First-principles data

CSi3 [P3m1] / PW91 / electronic DOS in a window of about ±0.2 eV centered on the Fermi energy 0.187 states/eV per atom / average Fermi velocity 4.804 10⁵ m/s